Calculated properties

Within RPBE//r2SCAN+rVV10, the removal of one surface atom as SiH2(g) on Si(111), with one H on each top Si atom, after adsorbing 3.5 H per nm² (1.15 nm² cell) (remark: not checked against measurements; a rebuilt layer, which a real surface needn't reach; an upper bound) is found to have a ΔE_removal at the most favorable site found, with any ligands drawn from the surface of 3.41 eV.
vacant O site in amorphous InGaZnO4 (270 K/ps quench) (mean value over samples) was studied in HISS + transition-state theory with r2SCAN prefactors (remark: a learned potential made the glass; not checked against measurements), where its activation energy for defect diffusion (charge +2, 100–400 °C) equals 1.56 eV.
Within harmonic transition-state theory on rev-vdW-DF2, CCHCHCC(CHC)CHO(a) → CCHCCHO(a) + CCHCHC(a) on the ruthenium (10-15) surface (remark: this method missed its lab check on barriers) is found to have a log10(k1/s⁻¹), forward step, T = 200 °C of 7.6, a log10(k1/s⁻¹), forward step, T = 300 °C of 8.6, a log10(k1/s⁻¹), forward step, T = 400 °C of 9.3 and a log10(k_rev/s⁻¹) at 300 °C, per site at unit coverages of 2.6.
One HF molecule in hydrogenated amorphous carbon (a-C:H) with 36% H (modelled as C96H54) (at one cell's bottleneck, in a ring of 27 C atoms, centred 1.53 Å from the nearest atom of the undisturbed glass, closest contact H to H 1.69 Å) was studied in r2SCAN on r2SCAN+rVV10 geometries (remark: not checked against measurements; the glass is a bond-switching model), where its activation energy of permeability (peak of the lowest-barrier path across the glass, gas-phase reference) equals 0.82 eV and its activation energy for diffusion, from the most stable site to the top of the easiest path through the glass equals 1.11 eV.
The ligand transfer O* + NbF5 → O-NbF4* + F*, which hands F to a top Hf atom (originally bonded to 6 O) on clean m-HfO2(-111) (surface area of 1.31 nm² per cell) was studied in r2SCAN+rVV10, where its F-Hf separation at the saddle point (bond formed in the reaction) equals 1.96 Å, its Nb-O separation at the saddle point (bond formed in the reaction) equals 1.80 Å, its niobium-fluorine distance in the transition-state geometry, for the bond that breaks equals 2.97 Å and its lower bound for the TS imaginary mode (magnitude) equals 61 1/cm.
An O atom (bonded to 3 In; 2.83 Å from the defect) at interstitial H (charge -1; as a hydroxyl; nearest metals Zn at 2.5 Å, In at 2.6 Å, In at 2.7 Å, In at 3.4 Å and In at 3.6 Å) in amorphous 10:1:1 indium-gallium-zinc oxide was studied in LAK on r2SCAN geometries (remark: such values missed their lab check; a learned potential made the glass; it may ionize in a larger cell; metals trap two of the electrons, and in HSE06 such forms are almost never as stable as charge +1; includes a lasting rearrangement of the glass), where its electric quadrupole coupling constant C_Q of the O-17 nucleus equals 2.78 MHz.
Within rev-vdW-DF2//r2SCAN+rVV10, SiH4 on the AlN(0001) surface with 3/4 ML OH and 1/4 ML H2O on the top Al atoms (adsorbed without dissociation, 1.00/nm²) (remark: not checked against measurements; the slab has an unscreened polarization field; the surface is metastable, as it has a lower form) is found to have an adsorption energy (negative if bound) of -0.19 eV.
an adsorbed Co4 cluster on the basal plane of monolayer 1T-PtSe2 (unreacted with the surface) was studied in HSE06+D3(BJ)//r2SCAN+rVV10 (remark: the same calculation in r2SCAN+rVV10 missed its lab check; rests on an intact structure that is metastable against reacting with the surface; the program warned about an electronic state; the heaped form may be barely stable, or a saddle; the flat form isn't level), where its energy of the heaped or upright form less the flat-lying form equals 0.05 eV.